DFT (PBEsol) gives a neutral vacancy on the nitrogen sublattice in hexagonal SnGaZr4N2 [P-6m2] (simulation box of 32 atoms) a density of states within about 0.4 eV of the Fermi level of 0.501 states/eV per atom.
DFT (PBEsol) predicts that Sb substituting for Ta in ferroelectric LiTaO3 [R3c] (1 in 14) has a substitution energy of 5.24 eV.
HSE06 hybrid DFT predicts that triclinic CdPb5Se3Te3 [P1] has a computed widest gap near the Fermi level of 1.056 eV and a computed gap between filled and empty levels of 1.056 eV.
DFT (PBEsol) gives a thin (110)-oriented layer of ScNaCs2H6 (~9 Å thick, outermost H replaced by I) a computed band gap of 0.00 eV.
DFT (PBEsol) predicts that CaCuIn4 [P21/m] has a lattice constant a of 4.428 Å, a lattice constant b of 7.350 Å and a lattice constant c of 8.605 Å.
AM05 gives monoclinic RuIrO4 [P21/c] (remark: doubtful: it includes the strain energy of another functional's geometry) an energy of mixing from RuO2 and IrO2 in the Pa-3 structure of -10.60 meV/atom.
DFT (PBEsol) predicts that AgInSn3 [C2/m] has a density of states within about 0.2 eV of the Fermi level of 0.483 states/eV per atom.
r2SCAN+rVV10 gives monoclinic CoCu2SiO5 [C2/m] a largest spin moment on one atom of 2.650 μB.